DFT results

Calculations on boron at the Σ5 (001) twist grain boundary in face-centered cubic rhodium (one solute atom per 0.72 nm²) with RPBE (remark: the same calculation in r2SCAN missed its lab check) yield a segregation energy at the most stable site, relative to an interstitial site in bulk Rh (negative = favorable segregation) of -0.84 eV.